formula; space group; case; method; result
HfTiBN; R3m; -; PBEsol; "density of states within about 0.2 eV of the Fermi level 0.222 states/eV per atom; mean Fermi velocity 4.167 10⁵ m/s"
CrB-type CaSi; Cmcm; under 8 GPa; PBE; density of states within about 0.2 eV of the Fermi level 0.440 states/eV per atom